Calculated properties

vdW-DF-cx run on SrSb4Se4 [P-3m1] finished: magnetic moment = 0.00 μB per atom
r2SCAN+rVV10 run on SnBaTl2Te4 [I-42d] finished: magnetic moment = 0.00 μB per atom